MACE-MPA-0+D3(BJ) (machine-learned potential) predicts that Ga₅Al₃Se₈ in P3m1, No. 156 has an elastic constant C44 of 13.02 GPa.
PET-OMAD-S (machine-learned potential) gives CdHgZn₆S₈ in P3m1, No. 156 an elastic constant C44 of 22.76 GPa, a Poisson's ratio (Hill average) of 0.328, a longitudinal speed of sound in a polycrystal of 4.682 km/s, a transverse speed of sound in a polycrystal of 2.370 km/s and an elastic Debye temperature of 288.7 K.